Calculated properties

We ran PET-OMat-S (machine-learned potential) on a (010)-oriented surface of In3Ga3Sb2As4 in Cm (film 12.8 angstroms in thickness) and found that its surface energy is 0.45 J/m2.
We ran revPBE on the (0001) surface of beta-MoSi2 in P6222 (4.4 Å film) (remark: doubtful: it includes the strain energy of another functional's geometry) and found that its surface energy is 1.93 J/m2.
When a (110)-oriented surface of rutile TiO2 in P42/mnm (film 6.5 angstroms in thickness) is calculated with PBE+U (remark: doubtful: it includes the strain energy of another functional's geometry), the surface energy is 0.54 J/m2. In experiments on TiO2 (rutile, P42/mnm), the mean surface energy is 2.2 J/m² (calorimetry).
We ran r2SCAN meta-GGA on the (0001) surface of hexagonal Na3Sb in P63/mmc (4.7 Å film) (remark: doubtful: it includes the strain energy of another functional's geometry) and found that its surface energy is 0.31 J/m2.